First-principles data

| compound | space group | case | theory | stored elastic energy under 1.4% shear deformation [meV atom⁻¹] | stored elastic energy under 3.5% shear deformation [meV atom⁻¹] | stored elastic energy under 7% shear deformation [meV atom⁻¹] | stored elastic energy under 10.5% shear deformation [meV atom⁻¹] | stored elastic energy under 14% shear deformation [meV atom⁻¹] | stored elastic energy under 17.5% shear deformation [meV atom⁻¹] |
|---|---|---|---|---|---|---|---|---|---|
| GaAs | F-43m, cubic | ordered alloy with C substituting for 1 of 8 Ga atoms, Ga7CAs8 (F-43m), uncharged cell, pure shear stress on (111) along [11-2], other stresses zero | r2SCAN | 0.5 | 2.9 | 11.1 | 24.0 | 40.8 | 60.8 |